Calculated properties

According to r2SCAN, recoil-free γ-ray resonance absorption by gold-197 in SrAu2F8 [Pnnm, orthorhombic] has a gold quadrupole splitting Δ of -2.01 mm/s, a principal component of the electric field gradient at the gold site of -18.8 ×10²¹ V/m² and an EFG asymmetry (Au) of 0.23.

According to HSE06+SOC, conduction electrons in strontium peroxide (SrO2) [I4/mmm, tetragonal] has a S (600 K, doping 1e+18 cm⁻³) of -535 uV/K, a S (600 K, doping 1e+19 cm⁻³) of -338 uV/K, a S (600 K, doping 1e+20 cm⁻³) of -156 uV/K and a S (600 K, doping 1e+21 cm⁻³) of -52 uV/K.

At the r2SCAN+SOC level, Cr2CoPt9 [P4/mmm, tetragonal] shows a Co orbital moment for magnetization along the c axis of 0.073 Bohr magnetons, a Cr orbital moment for magnetization along the a axis of 0.086 Bohr magnetons and a Co orbital moment for magnetization along the a axis of 0.065 Bohr magnetons.

According to r2SCAN+SOC, p-type carriers in beta-potassium ditelluride (remark: The undoped crystal's own electrons and holes change the coefficient by 10 μV/K or more up to 10¹⁹ per cm³ at 900 K, and the second set's often at heavier doping and lower temperature too. Those values hang on the gap, and on giving electrons and holes the same relaxation time. r2SCAN usually makes a gap too narrow. HSE06 gives these bands a gap of 1.19 eV) has a S (900 K, doping 1e+18 cm⁻³) of 145 uV/K and a S (900 K, doping 1e+21 cm⁻³) of 94 uV/K.

According to r2SCAN+SOC, MnPd3Al4 [P4/mmm, tetragonal] has a magneto-crystalline anisotropy energy density K_MCA of 0.13 MJ/m³ and a magnetocrystalline anisotropy (MCA) of 0.092 meV per magnetic atom.

At the r2SCAN level, Sr2Ca3Ga2 [C2/m, monoclinic] shows a Sr 4d projected DOS at the Fermi level (states/eV per Sr atom) of 0.78, a Ca 3d projected DOS at the Fermi level (states/eV per Ca atom) of 0.54, a Ga 4s projected DOS at the Fermi level (states/eV per Ga atom) of 0.023 and a Ga 4p projected DOS at the Fermi level (states/eV per Ga atom) of 0.89.

According to r2SCAN+SOC, MnGaGe [P4/nmm, tetragonal] has a Mn orbital moment for magnetization along the c axis of 0.014 Bohr magnetons and a Mn orbital moment for magnetization along the a axis of 0.016 Bohr magnetons.

According to r2SCAN, AlPO4 [I-4] (at 300 K) has a 50% thermal conductivity accumulation frequency at 100 nm grain size of 95 cm-1 and a 90% thermal conductivity accumulation frequency at 100 nm grain size of 209 cm-1.

At the r2SCAN with HSE06 band edges level, a Cl_O center in Ba4Ga2O7 [P21/c, monoclinic] (4e site at (0.01, 0.66, 0.18), most favorable growth conditions for the defect) shows an energy of defect formation with the Fermi level at the gap centre of 0.75 eV.

At the r2SCAN+SOC level, La3Al2VO9 [C2/m, monoclinic] shows a V orbital moment for magnetization along [0.57 0 1] of -0.035 Bohr magnetons.

According to GW (G0W0@HSE06), Ag2CdGeTe3Se [Cm, monoclinic] has a calculated energy band gap of 0.85 eV.

According to r2SCAN, recoil-free γ-ray resonance absorption by iridium-193 in Na2PdIrF8 [P-1, triclinic] has an iridium quadrupole splitting Δ of -4.00 mm/s, a principal component of the electric field gradient at the iridium site of -25.9 ×10²¹ V/m² and an EFG asymmetry (Ir) of 0.12.

According to r2SCAN, CaZrIr2 [P4/mmm, tetragonal] has a principal component of the electric field gradient at the iridium site of 7.47 ×10²¹ V/m², an EFG asymmetry (Ir) of 0.00, a magnitude of the Ir quadrupole coupling constant of 147 MHz and a highest ν_NQR(Ir) of 73.7 MHz.

At the r2SCAN level, Sr2YAg [P4mm] shows a principal component of the electric field gradient at the yttrium site of 3.29 ×10²¹ V/m² and a principal component of the electric field gradient at the silver site of -1.84 ×10²¹ V/m².

According to HSE06+SOC, p-type carriers in TeSe [P1, triclinic] has a maximum power factor divided by relaxation time at room temperature with a Seebeck coefficient magnitude of at least 100 μV/K of 24 ×10¹⁰ W/(m K² s).

At the r2SCAN+SOC level, La3MnAl3Sn2 [P-62m, hexagonal] shows a La orbital moment for magnetization along the c axis of -0.005 Bohr magnetons, a Mn orbital moment for magnetization along the c axis of -0.012 Bohr magnetons and a Mn orbital moment for magnetization along the a axis of 0.004 Bohr magnetons.

According to r2SCAN, Zr5InGa2 [I4/mcm, tetragonal] has a TC of 216 K, a magnetic transition temperature from mean-field theory (MFT) of 357 K and a ΘCW of 355 K.

At the PBEsol level, B2 GdCd shows a plasma frequency of the majority-spin carriers of 2.4 eV, a density of states at the Fermi energy in the majority spin channel of 0.60 per eV per atom, an EPC constant λ (majority spin) of 0.47, a λtr (majority spin) of 0.54, a ħω_p (minority spin) of 2.9 eV and a N(EF) for minority spin of 0.48 per eV per atom.

At the r2SCAN+rVV10 level, KAuPSeS2 [C2/m, monoclinic] shows a magnitude of the Au quadrupole coupling constant of 667 MHz and a highest ν_NQR(Au) of 334 MHz.

According to r2SCAN with HSE06 band edges, an In_Cu center in 3R-copper indium oxide (remark: further charges may be stable) has a ZPL of the conduction-band-to-defect transition (initial charge state +2) of 1.17 eV, a Franck–Condon shift for electron capture at charge +2 of 0.26 eV, a mean phonon energy of the q → q − 1 electron-capture transition with q = +2 of 60 meV, a free-to-bound emission peak (radiative electron capture, initial q = +2) of 0.91 eV and an emission linewidth at room temperature for electron capture by the +2 charge state of 0.33 eV.

At the r2SCAN+rVV10 level, Na4Ce3PaSe8 [R-3m] shows an average atomic basin volume of sodium from Bader analysis of 9.7 Å3, an average atomic basin volume of cerium from Bader analysis of 21.5 Å3, an average atomic basin volume of protactinium from Bader analysis of 22.4 Å3 and an average atomic basin volume of selenium from Bader analysis of 38.5 Å3.

At the r2SCAN with HSE06 band edges level, a H_i center in AgBiF4 [P4/mmm, tetragonal] (defect formation energy minimized over growth conditions) shows an energy of defect formation with the Fermi level at the gap centre of 1.25 eV.

According to HSE06, Sb on Ga's site in Ga2SbAs [I-42d] has a (2+/+) defect level above the top of the valence band of 0.51 eV, a (2+/+) defect level below the bottom of the conduction band of 0.56 eV, a (+/0) defect level above the top of the valence band of 0.81 eV and a (+/0) defect level below the bottom of the conduction band of 0.26 eV.

At the r2SCAN with HSE06 band edges level, a Sn_In center in indium gallium zinc oxide (ZnInGaO4) [R3m, rhombohedral] (remark: further charges may be stable) shows a (+/0) defect level above the top of the valence band of 2.98 eV.